DFT results

compound & symmetry & method & elastic constant C$_{11}$ [GPa] & elastic constant C$_{12}$ [GPa] & elastic constant C$_{44}$ [GPa] \\
\hline
ScV$_{2}$Al$_{20}$ & No. 227 & DFT-r2SCAN & 171 & 68.6 & 68.1 \\